Simulation summary

According to DFT-r2SCAN, an O atom (bonded to 3 In; 3.39 Å from the defect) at an O vacancy holding two H (charge +2; as one H on metal and a hydroxyl; the missing O was bonded to 4 In; nearest metals In at 1.9 Å, In at 2.4 Å, In at 2.5 Å, In at 2.9 Å and Zn at 3.5 Å) in amorphous indium zinc oxide with an atomic In:Zn ratio of 2:1 (remark: such values missed their lab check; a learned potential made the glass) has a quadrupole coupling C_Q of ¹⁷O of 5.48 MHz and a field-gradient asymmetry η of 0.41.